DFT results

Within r2SCAN on HSE06 geometries, the oxygen–sulfur complex (O_C–S_C) in 4H-SiC (4H polytype, q = +1, S = 1/2, C(h)–C(h) sites, near-C1 symmetry) (remark: probably depends on the cell's size; sensitive to the k-mesh) is found to have a net unpaired spin on all carbon atoms combined of 0.22 electrons, a net unpaired spin on all oxygen atoms combined of 0.03 electrons, a net unpaired spin on all sulfur atoms combined of 0.03 electrons and a net unpaired spin on all silicon atoms combined of 0.72 electrons.